First-principles data

crystal; space group; system; theory; result
lanthanum lutetium oxide; C2/m; [010] axis strained uniaxially by -0.75%; DFT (PBE); "strain energy per atom 0.269 meV atom⁻¹; uniaxial tensile stress (negative in compression) -0.671 GPa"
Pb2MgSe2Te; P-3m1; +2.4% uniaxial strain along [0001]; DFT (LDA); calculated energy band gap 0.21 eV